First-principles data

## ordered Ga$_{0.25}$Al$_{1.75}$O$_3$ (R$\bar{3}$), electrons
r²SCAN + SOC results
Seebeck coefficient at 900 K (doping 1e+18 per cm³): -527 μV/K
Seebeck coefficient at 900 K (doping 1e+19 per cm³): -330 μV/K
Seebeck coefficient at 900 K (doping 1e+20 per cm³): -150 μV/K

## B1 AgCl
r2SCAN results
electron Frohlich coupling: 1.72
electron polaron binding: 39 meV
electron polaron mass: 0.39 m_e
hole Frohlich coupling: 3.26
hole polaron binding: 76 meV
hole polaron mass: 1.8 m_e

## Pr2Cu2O5 (Pbam), at 300 K
r2SCAN results
lattice thermal conductivity (a): 2.3 W/(m K)
lattice thermal conductivity (b): 2.1 W/(m K)
lattice thermal conductivity (c): 3.7 W/(m K)

## MgUB2O7 (Pbcm)
r2SCAN results
mean on site force constant (Mg): 162 N/m
mean on site force constant (U): 740 N/m
mean on site force constant (B): 644 N/m
mean on site force constant (O): 333 N/m

## Hg2SnSiAs4 (I-4)
r²SCAN + SOC results
remark: The undoped crystal's own electrons and holes change the coefficient by 10 μV/K or more up to 10¹⁹ per cm³ at 300 K, up to 10²⁰ at 600 K and up to 10²⁰ at 900 K, and the second set's often at heavier doping and lower temperature too. Those values, of which some even have their sign reversed, hang on the gap, and on giving electrons and holes the same relaxation time. r2SCAN usually makes a gap too narrow
undoped carriers of each sign (300 K): 1.1e+18 per cm³
undoped carriers of each sign (600 K): 3.9e+18 per cm³
undoped carriers of each sign (900 K): 9.1e+18 per cm³

## Cu$_2$MnGaSe$_4$ (I$\bar{4}$2m)
r2SCAN results
rms displacement along one axis at 298 K (Cu): 0.127 Å
rms displacement along one axis at 298 K (Mn): 0.118 Å
rms displacement along one axis at 298 K (Ga): 0.110 Å
rms displacement along one axis at 298 K (Se): 0.107 Å

## orthorhombic perovskite SrZrO$_3$ (Pnma)
r2SCAN results
remark: without LO-TO splitting
highest zone-center phonon: 787 cm⁻¹

## Mg$_2$Sn$_3$O$_8$ (C2/m)
r2SCAN results
rms displacement along one axis at 0 K (Mg): 0.052 Å
rms displacement along one axis at 0 K (Sn): 0.031 Å
rms displacement along one axis at 0 K (O): 0.053 Å

## SrPtSb (P-6m2)
PBEsol + SOC results
phonon-limited resistivity at 300 K: 28.0 μΩ cm

## L12 Ni$_3$Sn (Pm$\bar{3}$m)
r2SCAN results
rms displacement along one axis at 298 K (Ni): 0.074 Å
rms displacement along one axis at 298 K (Sn): 0.064 Å

## TeO$_2$ (Ima2)
r2SCAN results
strongest infrared line: 571 cm-1
strongest infrared line's intensity: 846 km/mol
total infrared intensity: 3501 km/mol
highest polar longitudinal frequency: 816 cm-1

## La$_2$Mo$_2$O$_7$ (Pnnm)
r²SCAN+U and HSE06 results
strongest infrared line: 592 cm-1
strongest infrared line's intensity: 2660 km/mol
total infrared intensity: 15011 km/mol
highest polar longitudinal frequency: 801 cm-1